Compound, Space group, System, Functional, Result
CsRb3K2As2, P3m1, "+2% uniaxial strain along [0001], other dimensions held", rev-vdW-DF2, theoretical bandgap 0.00 eV
D022 tantalum trialuminide, -, -1% biaxial strain in the (100) plane, DFT-PBEsol, density of states N(E) averaged over approximately EF ± 0.2 eV 0.165 states/eV per atom; ⟨vF⟩ 3.286 10⁵ m/s; energy relative to the unstrained structure 2.874 meV per atom; mean in-plane stress (negative in compression) -2.991 GPa